DFT results

We ran DFT-PBEsol on TaTi$_{2}$B$_{4}$ (Pmm2) and found that its ρ$_{ph}$(300 K) along the most conductive axis is 8.18 μΩ-cm, its ratio of the largest to the smallest principal resistivity is 1.50, its phonon-limited electrical resistivity at 77 K from the Ziman formula is 0.46 μΩ-cm, its phonon-limited (1/ρ)(dρ/dT) at T = 300 K is 0.512 % per K, its Drude scattering time τ at 300 K is 31.1 fs and its plasma frequency (PBEsol) is 4.05 eV. We ran DFT-PBEsol on Al1 B2 Be2 Cu1 (P-4m2) and found that its ρ$_{ph}$(300 K) along the most conductive axis is 7.09 μΩ-cm, its ratio of the largest to the smallest principal resistivity is 1.40, its phonon-limited electrical resistivity at 77 K from the Ziman formula is 0.46 μΩ-cm, its phonon-limited (1/ρ)(dρ/dT) at T = 300 K is 0.495 % per K, its Drude scattering time τ at 300 K is 13.2 fs and its plasma frequency (PBEsol) is 6.89 eV. We ran DFT-PBEsol on CoMgSi (P4/nmm) and found that its ρ$_{ph}$(300 K) along the most conductive axis is 11.03 μΩ-cm, its ratio of the largest to the smallest principal resistivity is 1.17, its phonon-limited electrical resistivity at 77 K from the Ziman formula is 1.38 μΩ-cm, its phonon-limited (1/ρ)(dρ/dT) at T = 300 K is 0.39 % per K, its Drude scattering time τ at 300 K is 16.7 fs and its plasma frequency (PBEsol) is 4.89 eV. When Pd$_{2}$SrP$_{2}$ (P4/mmm) is calculated with DFT-PBEsol, the ρ$_{ph}$(300 K) along the most conductive axis is 25.65 μΩ-cm, the ratio of the largest to the smallest principal resistivity is 1.18 and the line resistivity at 8 nm linewidth and 300 K (square cross-section) is 50.2 μΩ-cm. When LiCu2 (I4/mmm) is calculated with DFT (r2SCAN), the ρ$_{ph}$(300 K) along the most conductive axis is 3.30 μΩ-cm, the ratio of the largest to the smallest principal resistivity is 2.55, the ρ$_{ph}$(77 K) from Ziman's formula with r2SCAN is 0.56 μΩ-cm, the phonon-limited temperature coefficient of resistivity α (r2SCAN, 300 K) is 0.39 % per K, the Drude relaxation time at 300 K (r2SCAN) is 20.1 fs and the r2SCAN plasma frequency is 7.67 eV. We ran DFT-PBEsol on ZrNbGaC (P-6m2) and found that its ρ$_{ph}$(300 K) along the most conductive axis is 39.85 μΩ-cm, its ratio of the largest to the smallest principal resistivity is 1.48, its phonon-limited electrical resistivity at 77 K from the Ziman formula is 7.33 μΩ-cm, its phonon-limited (1/ρ)(dρ/dT) at T = 300 K is 0.37 % per K, its Drude scattering time τ at 300 K is 11.6 fs and its plasma frequency (PBEsol) is 3.07 eV. When Heusler InAg$_{2}$Li (Fm$\bar{3}$m) is calculated with DFT-PBEsol, the ρ$_{ph}$(300 K) along the most conductive axis is 7.11 μΩ-cm, the ratio of the largest to the smallest principal resistivity is 1.00, the phonon-limited electrical resistivity at 77 K from the Ziman formula is 1.51 μΩ-cm, the phonon-limited (1/ρ)(dρ/dT) at T = 300 K is 0.35 % per K, the Drude scattering time τ at 300 K is 10.1 fs and the plasma frequency (PBEsol) is 8.26 eV. When MgPd2Al (Fm-3m) is calculated with DFT-PBEsol, the ρ$_{ph}$(300 K) along the most conductive axis is 5.56 μΩ-cm, the ratio of the largest to the smallest principal resistivity is 1.00, the phonon-limited electrical resistivity at 77 K from the Ziman formula is 1.04 μΩ-cm, the phonon-limited (1/ρ)(dρ/dT) at T = 300 K is 0.35 % per K, the Drude scattering time τ at 300 K is 13.5 fs and the plasma frequency (PBEsol) is 8.07 eV. When Ti$_{2}$ZrO (Cmmm) is calculated with DFT-PBEsol, the ρ$_{ph}$(300 K) along the most conductive axis is 23.96 μΩ-cm, the ratio of the largest to the smallest principal resistivity is 1.45, the phonon-limited electrical resistivity at 77 K from the Ziman formula is 2.65 μΩ-cm, the phonon-limited (1/ρ)(dρ/dT) at T = 300 K is 0.40 % per K, the Drude scattering time τ at 300 K is 12.8 fs and the plasma frequency (PBEsol) is 3.69 eV. When Al$_{2}$Au$_{2}$Sr (P4/nmm) is calculated with DFT (r2SCAN), the ρ$_{ph}$(300 K) along the most conductive axis is 19.51 μΩ-cm. When Ru$_{2}$YbAs$_{2}$ (I4/mmm) is calculated with DFT-PBEsol, the ρ$_{ph}$(300 K) along the most conductive axis is 11.48 μΩ-cm, the ratio of the largest to the smallest principal resistivity is 2.04, the phonon-limited electrical resistivity at 77 K from the Ziman formula is 2.96 μΩ-cm, the phonon-limited (1/ρ)(dρ/dT) at T = 300 K is 0.36 % per K, the Drude scattering time τ at 300 K is 22.7 fs and the plasma frequency (PBEsol) is 3.52 eV. We ran DFT-PBEsol on PtRuScLu (F$\bar{4}$3m) and found that its ρ$_{ph}$(300 K) along the most conductive axis is 3.98 μΩ-cm, its ratio of the largest to the smallest principal resistivity is 1.00, its phonon-limited electrical resistivity at 77 K from the Ziman formula is 0.68 μΩ-cm, its phonon-limited (1/ρ)(dρ/dT) at T = 300 K is 0.359 % per K, its Drude scattering time τ at 300 K is 60.8 fs and its plasma frequency (PBEsol) is 4.50 eV.